Simulation summary

compound  symmetry  system  method  result
cubic TmMgZn2  Fm-3m  -  DFT (PBEsol)  direction-averaged CLTE (PBEsol, full QHA, T = 300 K) 16.9 10⁻⁶/K; PBEsol percentage of the other modes' thermal expansion cancelled at 300 K by phonons that stiffen on expansion 0.0 %; adiabatic dT/dP at T = 300 K (DFT-PBEsol) 6.5 K/GPa
cubic Y2Pt2O7  Fd-3m  -  Boltzmann equation in r²SCAN  off-diagonal share of the lattice thermal conductivity at 300 K from r2SCAN Boltzmann transport 2 %; r2SCAN BTE lattice thermal conductivity at 300 K, averaged over x, y and z 21.01 W/mK; lattice thermal conductivity anisotropy ratio κ_max/κ_min at 300 K (BTE, r2SCAN) 1.00; worst-direction phonon thermal conductivity k_ph at 300 K (Boltzmann transport, r2SCAN) 21.01 W/mK; average relative linewidth ⟨Γ/ω⟩ at 300 K from the r2SCAN phonon Boltzmann equation 1.3 %; κ_L (r2SCAN, T = 300 K, grain size 20 nm) 4.1 W/mK
monoclinic RbReO2Cl4  Cm  spin-restricted  r²SCAN+rVV10  average volume per atom 24.5 Å3/atom
Ba2CdAs2  Cmc21  -  r²SCAN with spin-orbit coupling  CB-edge spin splitting Δ_c from r2SCAN 0.000 meV; Rashba parameter at the conduction band minimum (r2SCAN) 0.08 eV Å; r²SCAN single-axis weight of the spin polarisation at the bottom of the conduction band 53 %; r2SCAN overall share of conduction-band-edge spins along a single axis 53 %; valley splitting at the valence band maximum (r2SCAN) 0.000 meV
GaSeBr  P63mc  -  r²SCAN with spin-orbit coupling  r2SCAN overall share of conduction-band-edge spins along a single axis 50 %; valley splitting at the valence band maximum (r2SCAN) 0.000 meV
tetragonal BaAg2TiS4  I-42m  -  HSE06 hybrid DFT  calculated E_g 1.43 eV
Rb2AgAsCl6  I4/m  -  r²SCAN+rVV10  average volume per atom 26.8 Å3/atom
CaPb2Cl6  P-62m  -  r2SCAN meta-GGA  high-frequency relative permittivity 4.64
cubic NpS2  Fm-3m  -  r²SCAN, Reuss's bound at 300 K  r2SCAN-calculated K_Reuss at 300 K 90 GPa
Cu3Ge4As7  C2  -  r2SCAN meta-GGA  crystallographic density D_x 5.54 g cm⁻³; decomposition energy (negative if stable) 13 meV atom⁻¹; cohesive energy 3.42 eV/atom; electronic density of states at the Fermi level N(E_F) 0.40 per eV per atom
Na5VS4Cl2  Amm2  -  r²SCAN+rVV10  crystallographic density D_x 2.11 g cm⁻³; decomposition energy (negative if stable) 54 meV atom⁻¹; cohesive energy 3.62 eV/atom
tetragonal Li2Mg2In3P5  I-4m2  -  r²SCAN+rVV10  average volume per atom 21.7 Å3/atom